CCSD(T)//PBE0-D3(BJ) gives the gas-phase reaction GaBr3(py) → GaBr3 + pyridine (py: pyridine) a bond-breaking enthalpy at 298 K of 140.9 kJ mol⁻¹.
RPBE ΔSCF on r2SCAN+rVV10 geometries predicts that a Si atom (bonded to 2 H and 2 I) of intact adsorbed SiH2I2 on clean Ir(111) surface (0.98 nm⁻² coverage) (remark: its lab check passed, but had no case like this; at best metastable, as a reacted form is lower) has a Si 2p3/2 binding energy (referenced to the Fermi level, calibrated to one measured line) of 100.89 eV.
r²SCAN gives Mg5In2 (Ibam) (axes c < a < b) a length of lattice vector a of 7.310 angstrom, a b of 14.083 angstrom and a c-axis lattice parameter of 6.220 angstrom.
r²SCAN predicts that an O atom (neighbours Ga at 1.82 Å (which has 4 O), Ga at 1.93 Å (5 O), In at 2.19 Å (5 O); 3.68 Å from the defect) at interstitial H (charge -1; as H on metal; nearest metals In at 1.8 Å, In at 2.1 Å, Zn at 2.5 Å, Ga at 2.5 Å and Zn at 3.2 Å) in amorphous mixed oxide of indium, gallium and zinc in the atomic proportions 4:2:3 (remark: such values missed their lab check; a learned potential made the glass; usually not the lowest form at this charge) has a nuclear quadrupole coupling constant C_Q of ¹⁷O of 3.95 MHz and an electric-field-gradient (EFG) asymmetry η of 0.70.
r2SCAN+rVV10 predicts that an N atom (bonded to 2 C and Si, and to Mo of the surface; one of 2 alike) of intact adsorbed SiMe2(NMe2)2 on p(2×1)-O/Mo(110) (0.5 ML, threefold hollow) (0.89 nm⁻² coverage) has a N–C bond length of 1.48 angstrom, a N–Si bond length of 1.92 angstrom, an interatomic distance of the N-Mo bond (adsorbate to substrate) of 2.40 angstrom and a vertical distance above the highest heavy atom of the adsorbate-free surface of 1.4 angstrom.
PBEsol (partly with r2SCAN force constants) + T-matrix and Boltzmann transport gives the Zr(B) defect in cubic boron nitride (q = +1, n_def = 1 × 10²⁰ cm⁻³, no scattering by free carriers) (remark: the same calculation in r2SCAN missed its lab check on dopants that give free carriers; from a small supercell, whose images affect the defect strongly) a ⟨τph-def⁻¹⟩ at 3 THz (mass difference only) of 1.3 ns⁻¹, a ⟨τph-def⁻¹⟩ at 4 THz (mass difference only) of 6.0 ns⁻¹, a ⟨τph-def⁻¹⟩ at 6 THz (mass difference only) of 130 ns⁻¹, a ⟨τph-def⁻¹⟩ at 8 THz (mass difference only) of 520 ns⁻¹, a ⟨τph-def⁻¹⟩ at 12 THz (mass difference only) of 78 ns⁻¹ and a ⟨τph-def⁻¹⟩ at 16 THz (mass difference only) of 63 ns⁻¹.
PBEsol + Boltzmann transport with a constant mean free path gives CaBe2Ge2-type YIr2Si2 (r2SCAN-optimized geometry) (remark: the same calculation in r2SCAN missed its lab check; so anisotropic that a polycrystal's value can lie far from the mean) an ordinary Hall coefficient for B ∥ a and ωcτ ≪ 1 at 295 K (RH < 0 for electrons) of 3.65 ×10⁻¹⁰ m³/C, an ordinary Hall coefficient R0 in the low-field limit (T = 295 K, H ∥ c, negative for electrons) of 0.103 ×10⁻¹⁰ m³/C and an ordinary ⟨RH⟩ (295 K, B → 0, orientation average) of 2.46 ×10⁻¹⁰ m³/C.
r2SCAN+rVV10 predicts that polar o-ZrO2 with 6.25% of the cations replaced by Gd and 1.56% of the O sites left vacant as compensation ((111) layer under equibiaxial strain of -1%, one Zr30Gd2O63 special quasi-random cell, domain-wall-free switching through Pbcm with oxygen displaced across the cation layers) (remark: 4f levels left out) has a V‡ per cation site of 33.41 Å3 and a calculated electronic band gap (at the transition state) of 3.53 eV.
transition-state theory on r2SCAN+rVV10 gives the reaction Hf(MeCp)2Me2 → Hf(MeCp)2Me* + Me* (Hf(MeCp)2Me2 = dimethylbis(methylcyclopentadienyl)hafnium) on bare Pt(111) (1.07 nm² cell, gas at 10 Pa) (remark: this method missed its lab check on sticking probabilities; a lower, reacted state exists; its electronic state is in doubt; with estimated vibrations) a log₁₀ of the net reaction rate per surface site (s⁻¹) at 150 °C, side reactions ignored of 4.1, a log₁₀ of the net reaction rate per surface site (s⁻¹) at 250 °C, side reactions ignored of 4.1, a log₁₀ of the net reaction rate per surface site (s⁻¹) at 350 °C, side reactions ignored of 4.0 and a log₁₀ of the net reaction rate per surface site (s⁻¹) at 450 °C, side reactions ignored of 4.0.
PBEsol predicts that Gd,Ti-codoped polar orthorhombic (Pca2_1) HfO2 with Gd on 12.5% and Ti on 6.25% of the cation sites and compensating vacancies on 3.12% of the O sites (cell and ions relaxed to zero stress, single Hf26Gd4Ti2O62 SQS cell) (remark: not checked against measurements; the polar phase is strongly distorted) has an average high-frequency dielectric constant ε∞ of 5.14.
CCSD(T)//PBE0-D3(BJ) predicts that the gas-phase reaction InCp + NH3 → In(NH2) + CpH (remark: not checked against measurements) has a reaction enthalpy at 298 K of 117.6 kJ mol⁻¹.
r²SCAN predicts that a Ga atom (bonded to 4 O at 1.83 to 1.87 Å) (the 4th highest in coupling of 4 such) in amorphous In-Ga-Zn oxide (In:Ga:Zn = 1:4:1) (defect-free, quenched sample 1) (remark: such values missed their lab check; a learned potential made the glass) has a gallium-71 quadrupolar coupling C_Q of -15.0 MHz and an electric-field-gradient (EFG) asymmetry η of 0.12.
ωB97X-D3(BJ) gives the product complex of the gas-phase reaction Al(CH3CH(CH3)O)(CH3)2 + Si(OCH3)(OSiH3)3 → Al(CH3CH(CH3)O)(CH3O)(CH3) + Si(CH3)(OSiH3)3 (singlet; second reactant: a molecular model of a methoxy group; surface modeled: silica) an entropy with respect to the infinitely separated reactants (298 K, 1 bar) of -260.2 J/(mol K), a length of the additional Al-O bond between the two reactants of 1.87 angstrom, an Al–O Mayer BO (additional inter-reactant bond) of 0.60, a length of the additional O-Si bond between the two reactants of 1.93 angstrom, an O–Si Mayer BO (additional inter-reactant bond) of 0.56 and a sum of Hirshfeld atomic charges Σq over the fragment from reactant 1 of 0.28 e.
r2SCAN with half a core hole gives an O atom (neighbours Ga at 1.90 Å (which has 5 O), In at 2.09 Å (6 O), In at 2.10 Å (5 O); 2.55 Å from the defect) at an O vacancy (charge +2; the missing O was bonded to 2 In and 1 Zn; nearest metals Zn at 2.1 Å, In at 2.2 Å, In at 2.4 Å, Ga at 3.1 Å and Ga at 3.4 Å) in InGaZnO4 with an amorphous structure (remark: such values missed their lab check; a learned potential made the glass) an O K-edge XAS onset shift vs. the same atom in the defect-free structure of -0.28 eV and a change in oxygen K-edge X-ray absorption centroid energy from that of the same atom without the defect of -0.49 eV.
r²SCAN predicts that polar orthorhombic (Pca21) Hf0.5Zr0.5O2 with Cr on 6.25% of the cation sites and compensating vacancies on 1.56% of the O sites (stress-free, one quasi-random Hf15Zr15Cr2O63 cell, uniform polarization reversal with the polar and spacer layers swapping roles) (remark: not checked against measurements; another path to the same state is lower) has a polarization switching barrier of 61.1 meV per formula unit.
scalar-relativistic r2SCAN gives an isolated pair of neutral Be and Cs atoms (lowest electronic state found, spin-unrestricted) an expectation value of S² at a separation of 0.125 Å of 3.75, an expectation value of S² at a separation of 0.15 Å of 3.75, an expectation value of S² at a separation of 0.2 Å of 3.75, an expectation value of S² at a separation of 0.25 Å of 3.75, an expectation value of S² at a separation of 0.3 Å of 3.75 and an expectation value of S² at a separation of 0.35 Å of 3.75.